First-principles data

## GeTiV (space group I4/mmm, #139)
WC results
remark: doubtful: it includes the strain energy of another functional's geometry
total energy with respect to the P4/nmm structure: -1.17 meV/atom

## BaCa4Te5 (space group I4/mmm, #139), lattice parameters set to Ca4PbTe5 values
GGA-PBEsol results
remark: doubtful
average high-frequency dielectric constant: 7.082
n_avg (long-wavelength limit, mean over directions): 2.661